At the ωB97M-V//ωB97X-D3(BJ) level, gas-phase negative ion formation via e⁻ + PCl₅ → PCl₄ + Cl⁻ (remark: not checked against measurements) shows a thermochemical reaction threshold ΔE(0 K) of -1.22 eV.